[TASK on r2SCAN+rVV10 geometries] substitutionally Re-doped HfS2 (P-3m1, 11.1% of Hf sites, 1.7×10²¹ cm⁻³), layered bulk, periodic dopants (q = 0), undoped r2SCAN+rVV10 cell, w/o SOC (remark: not checked against measurements): doping-induced shift of the lowest sublevel of the split conduction band edge (majority spin) = -2.306 eV, spectral weight of the lowest level arising from conduction-band-edge splitting in the majority-spin channel = 8 %, doping-induced shift of the second-lowest majority-spin CBM sublevel = -2.248 eV, second-lowest split CB-edge level spectral weight, majority spin = 9 %, doping-induced shift of the third-lowest level into which the conduction band edge splits, majority spin = 0.194 eV, share of spectral weight in the third-lowest sublevel of the split CBM, majority spin = 76 %
[HSE06 on r2SCAN geometries] InSb (F-43m) with C replacing 6.25% of the In atoms (9.0×10²⁰ cm⁻³), non-SOC calculation, ordered array of charge-neutral dopants, undoped r2SCAN+rVV10 cell parameters (remark: not checked against measurements; its carriers are neither clearly free nor bound; the conduction band edge is ill-defined): doping-induced shift of the lowest sublevel of the split conduction band edge (majority spin) = -0.871 eV, spectral weight of the lowest level arising from conduction-band-edge splitting in the majority-spin channel = 59 %, doping-induced shift of the second-lowest majority-spin CBM sublevel = 1.029 eV, second-lowest split CB-edge level spectral weight, majority spin = 36 %
[r2SCAN meta-GGA] AlN (space group P63mc) doped with 1.3×10²¹ cm⁻³ Bi (2.78% of the N sublattice), periodic neutral impurities, r2SCAN lattice of the undoped host, spin-orbit coupling neglected (remark: not checked against measurements): energy of the lowest split conduction-band-edge level in the doped crystal relative to the undoped edge = -0.112 eV, spectral weight of the lowest sublevel of the split CBM = 84 %, energy shift on doping of the second-lowest component of the split conduction band minimum = 1.325 eV, spectral weight of the second-lowest level of the split conduction band edge = 7 %
[r2SCAN meta-GGA] heavily titanium-doped 3C-SiC (F-43m, doping concentration 1.5×10²¹ cm⁻³, 3.12% C-site substitution), periodic dopant array, charge state q = 0, cell fixed to the undoped r2SCAN lattice, local symmetry 3m, no SOC (remark: not checked against measurements; the conduction band edge is ill-defined): energy of the lowest split conduction-band-edge level in the doped crystal relative to the undoped edge = -0.747 eV, spectral weight of the lowest sublevel of the split CBM = 12 %, energy shift on doping of the second-lowest component of the split conduction band minimum = -0.509 eV, spectral weight of the second-lowest level of the split conduction band edge = 20 %, shift ΔE of the third-lowest CBM-derived level upon doping = 0.202 eV, third-lowest split CB-edge level spectral weight = 50 %
[r2SCAN meta-GGA] BAs (F-43m) with 6.25% of the As atoms replaced by O (2.3×10²¹ cm⁻³), periodic doping, neutral dopants in a C2v configuration, cell held at the pristine r2SCAN size and shape, no spin-orbit interaction (remark: not checked against measurements; the conduction band edge is ill-defined): change in energy on doping of the lowest minority-spin level arising from the splitting of the conduction band edge = -0.342 eV, spectral weight (SW) of the lowest-energy minority-spin level arising from CBM splitting = 39 %, shift of the second-lowest minority-spin CBM-derived level upon doping = 0.414 eV, spectral weight of the 2nd-lowest sublevel of the split CB edge for minority spin = 9 %, doping shift of the third-lowest level of the split conduction-band edge in the minority-spin channel = 0.632 eV, minority-spin weight of the third-lowest level split from the CBM = 41 %
[r2SCAN meta-GGA] InAlP2:C (P-4m2, [C] = 6.8×10²⁰ cm⁻³, 6.25% of In sites), ordered alloy host, neutral dopants in a periodic supercell, lattice fixed at undoped r2SCAN values, Cs site, without spin-orbit coupling (remark: not checked against measurements; another form is close in energy, and other methods may prefer it): change in energy on doping of the lowest minority-spin level arising from the splitting of the conduction band edge = -0.497 eV, spectral weight (SW) of the lowest-energy minority-spin level arising from CBM splitting = 11 %, shift of the second-lowest minority-spin CBM-derived level upon doping = 0.049 eV, spectral weight of the 2nd-lowest sublevel of the split CB edge for minority spin = 52 %, doping shift of the third-lowest level of the split conduction-band edge in the minority-spin channel = 0.220 eV, minority-spin weight of the third-lowest level split from the CBM = 17 %
[HSE06 on r2SCAN geometries] C_N-doped cubic BN (F-43m) at 3.12% N-site occupancy (2.7×10^21 cm^-3), periodic dopant array, charge state q = 0, cell fixed to the undoped r2SCAN lattice, local symmetry -43m, no SOC (remark: not checked against measurements; another form is close in energy, and other methods may prefer it): energy of the lowest split conduction-band-edge level in the doped crystal relative to the undoped edge = 0.083 eV, spectral weight of the lowest sublevel of the split CBM = 67 %, energy shift on doping of the second-lowest component of the split conduction band minimum = 0.193 eV, spectral weight of the second-lowest level of the split conduction band edge = 33 %
[HSE06 on r2SCAN geometries] thallium-doped R3m InGaZnO4 with a dopant concentration of 1.4×10²¹ cm⁻³ (11.1% of the zinc sites), crystalline, Ga and Zn in distinct layers, ordered neutral dopants, lattice constants fixed at pristine r2SCAN values, SOC neglected (remark: not checked against measurements): doping-induced shift of the lowest sublevel of the split conduction band edge (majority spin) = -0.534 eV, spectral weight of the lowest level arising from conduction-band-edge splitting in the majority-spin channel = 86 %, doping-induced shift of the second-lowest majority-spin CBM sublevel = 1.517 eV, second-lowest split CB-edge level spectral weight, majority spin = 13 %